Calculated properties

InS (R3m, #160) | HSE06+D3 | energy of formation -0.63 eV per atom [lab value: InS (Pnnm): formation enthalpy -138.1 kJ/mol (298.15 K)]
Ga₂Mg₄N (I4₁/amd, #141) | r2SCAN meta-GGA | energy of formation -0.45 eV per atom
Ag2Sn2Te3 (P21/c) | r2SCAN+rVV10 | energy of formation -0.10 eV per atom
Ta2V3Ge (P63/mmc) | r2SCAN meta-GGA | energy of formation -0.29 eV per atom